Formula  Space group  Theory  Remark  Bulk elastic modulus [GPa]
ordered In₀.₈Ga₀.₂Sb  R3m, no. 160  PET-OMat-S (machine-learned potential)  -  39
MgZn7Si4  P-43m  HSE06 hybrid DFT  -  73
Sc₂AsS  P6₃/mmc, no. 194  PET-OMat-S (machine-learned potential)  -  90
CuCoP  F-43m, no. 216  MACE-MPA-0 (machine-learned potential)  -  171
Ba₂AgAuAs₂  P-6m2, no. 187  PET-OMat-S (machine-learned potential)  -  49
Na₂AgCuTe₂  P-6m2, no. 187  PET-MAD-S 1.6+D3(BJ) (machine-learned potential)  -  35
ordered AlP₀.₈₇₅As₀.₁₂₅  F-43m, no. 216  DFT (PBEsol)  -  85
Fe₂Co₂PtNi  P4/mmm, no. 123  EAM (force field)  -  193
Ti4AuSiN2  P-6m2  HSE06 hybrid DFT  -  200
HfZrGe₂O₈  I-4, no. 82  DFT-LDA  -  249
Ni₂AgAu  P2/m, no. 10  SevenNet-0 (machine-learned potential)  -  153
ZrAuAl2  P4/mmm  DFT (PBEsol)  -  129
ordered Ga₀.₂Al₀.₈As  Cm, no. 8  GFN1-xTB (tight binding)  -  65
ZrPd₃Au₂  Cmmm, no. 65  EAM (force field)  -  145
KCdBiCl₆  P312, no. 149  PET-OMAD-S (machine-learned potential)  -  14
BaRh₂Zn₃  P6/mmm, no. 191  SevenNet-0 (machine-learned potential)  doubtful: it relaxed to a cell whose proportions differ from the given one's by over 8%  88
Ba₃Zn₂  P-3m1, no. 164  PET-OMAD-S (machine-learned potential)  -  16
HfZrZn2Cu2Al2  P-4m2  DFT (PBEsol)  -  128
Ba3InO  Pm-3m  SevenNet-0 (machine-learned potential)  -  42
LaPtSb  P3m1  HSE06 hybrid DFT  -  96
SiBiTe₃  P-31m, no. 162  rVV10  -  25
BeZnTe₂  I-42d, no. 122  PET-OMat-S+D3(BJ) (machine-learned potential)  -  54
LiTiNO  P-6m2, no. 187  MACE-MPA-0 (machine-learned potential)  -  159
ordered Ba₀.₂₅Sr₀.₇₅S  Cmmm, no. 65  PET-OMAD-S+D3(BJ) (machine-learned potential)  -  55